Computed values

- m-zirconia, Cl_O–C_O center, charge -2, spin 1/2, on the O site with 4 Zr at a mean 2.21 Å and the O site with 3 Zr at a mean 2.09 Å, about C1 symmetry, nucleus: Zr with 7 O at 2.02 to 2.31 Å, 3.27 Å from the atom with the most spin: HSE06 Voronoi spin population of the atom 0.020 electrons, spin-up minus spin-down s occupation in the atom's PAW sphere 0.001 electrons, d contribution to the site's PAW-sphere spin magnetisation 0.013 electrons
- c-silicon, H_i–S_Si center, charge 0, spin 1/2, about C3v symmetry, nucleus: Si with 4 Si at 2.35 to 2.36 Å, 3.86 Å from the atom with the most spin, mean of 3 alike: r²SCAN on HSE06 geometries (remark: the cell is far too small for this state) Voronoi spin population of the atom 0.009 electrons
- 4H-silicon carbide in P63mc, No. 186, P_Si–Mg_Si center, 4H polytype, charge 0, spin 1/2, on the quasi-cubic site of Si and the quasi-cubic site of Si, about C1 symmetry, nucleus: Si with 4 C at 1.87 to 1.89 Å, 1.87 Å from the atom with the most spin: HSE06 Voronoi spin population of the atom 0.006 electrons, spin-up minus spin-down s occupation in the atom's PAW sphere -0.003 electrons, l = 1 component of the spin population in the atom's PAW sphere -0.007 electrons, d contribution to the site's PAW-sphere spin magnetisation 0.011 electrons
- beta-Ga2O3 in C2/m, vanadium (V, which isn't a vacancy) on Ga's site, charge +1, spin 1/2, on the Ga site with 6 O at a mean 2.00 Å, about Cs symmetry, nucleus: V with 6 O at 1.87 to 2.07 Å, part of the defect and with the most spin: PBEsol on HSE06 geometries Voronoi spin population of the atom 0.956 electrons
- hexagonal lanthanum oxide, Cu_La center, charge +2, spin 1, about C1 symmetry, nucleus: La with 7 O at 2.33 to 2.77 Å, 2.75 Å from the atom with the most spin: PBEsol on HSE06 geometries (remark: a lower, rearranged state exists) Voronoi spin population of the atom -0.010 electrons
- 3C-gallium phosphide, P_Ga center, charge -1, spin 1/2, about C3v symmetry, nucleus: Ga with 4 P at 2.35 to 2.37 Å, 3.11 Å from the atom with the most spin, mean of 3 alike: HSE06 Voronoi spin population of the atom 0.005 electrons, spin-up minus spin-down s occupation in the atom's PAW sphere -0.002 electrons, l = 1 component of the spin population in the atom's PAW sphere -0.005 electrons, d contribution to the site's PAW-sphere spin magnetisation 0.006 electrons
- HfO2 in Pca21, Zr on Hf's site next to interstitial O, charge -1, spin 1/2, about C1 symmetry, nucleus: Hf with 7 O at 2.05 to 2.22 Å, 2.07 Å from the atom with the most spin: r²SCAN on HSE06 geometries (remark: this charge is never the stable one; the electron may be partly the host's own) Voronoi spin population of the atom -0.009 electrons
- wurtzite AlN in P63mc, Sc on Al's site next to a vacancy of N, charge +2, spin 1/2, about Cs symmetry, nucleus: Sc with 3 N at 2.01 to 2.06 Å, part of the defect and with the most spin: r²SCAN on HSE06 geometries Voronoi spin population of the atom 0.239 electrons